Calculated properties

When GaB2P3 (P21) is calculated with AM05, the computed occupied-unoccupied gap is 0.193 eV.